First-principles data

Formula & Symmetry & Case & Theory & Ionization potential [eV] \\
\hline
Mg6SiSnGe & Imm2 & (100) surface, 9.2 Å film & HSE & 4.02 \\
NaCl-type cesium fluoride & - & (110) slab, 12.6 Å thick & DFT-LDA & 5.50 \\